First-principles data

- β-Ga2O3 (space group C2/m) doped with 1.6×10²¹ cm⁻³ Te (4.17% substitution on the Ga sublattice), periodic array of neutral dopants, site beside 6 O, at the undoped r2SCAN lattice, site symmetry m, no spin-orbit coupling: LAK on r2SCAN geometries (remark: not checked against measurements; another form is close in energy, and other methods may prefer it) calculated centroid of the majority-spin Te p-derived in-gap level, measured from the valence band maximum 3.25 eV, calculated E_min − E_VBM of the majority-spin Te p in-gap band 3.11 eV, calculated maximum energy of the majority-spin Te p-derived gap states above the VBM 3.34 eV, electron occupancy of the spin-up (majority) Te p level in the gap 100 %, Te site projection of the spin-majority Te p-derived gap state 52 %